- Pb2GeSe2Te in P3m1, on the lattice of Pb2SnSe2Te: DFT (r2SCAN) wavenumber of the lowest-lying optical phonon at the Brillouin zone centre (negative if imaginary) 24.80 cm^-1
- ZnGa₂S₄ in No. 12: r2SCAN+rVV10 average volume per atom 20.2 Å3/atom
- ScGa2AlN4 in Pmm2: RPA@r2SCAN ΔE_f -1.07 eV atom⁻¹
- MgMnPt4Au2N2 in I4/mmm: OFR2 (remark: not the ground state) ΔE_f -0.05 eV atom⁻¹
- TiZr₅C₃ in No. 146: DFT-PBEsol (remark: without LO-TO splitting) ω_max(Γ) 590 cm^-1
- ordered In₀.₂₅Ga₀.₂₅Al₀.₅N in No. 82, -1.5% equibiaxial strain in (001): DFT (r2SCAN) strain component in the direction normal to (001) 1.675 %
- Sr2PtZnN in P4/mmm: WC theoretical E_g 0.00 eV
- TaAs in No. 109, [001], [110] shear strain component = +3%: DFT (r2SCAN) avg. NN distance r_NN 2.597 Å, minimum distance from Ta to its nearest neighbors 2.597 Å, longest center-to-vertex distance in the Ta coordination polyhedron 2.627 Å
- Nb₃Co₄Zn in No. 166, fixed Cr₃Co₄Zn cell: DFT (r2SCAN) theoretical E_g 0.00 eV
- V₂Pt₃Zn in No. 123, under uniaxial strain of +1.5% in the [001] direction, other dimensions fixed: PBEsol+DMFT largest persistent d-electron local moment in the paramagnet 0.419 μ_B, maximum short-time (τ = 0) d-shell moment 1.961 μ_B, quasiparticle mass enhancement factor m*/m_b 1.379
- Ba₃Al₃Ge₂SbO₁₄ in No. 150, fixed Ba₃Ga₃Ge₂SbO₁₄ cell: hybrid DFT (HSE06) theoretical E_g 5.28 eV
- ScBr2Cl in C2/m: HSE06+D3 theoretical E_g 4.36 eV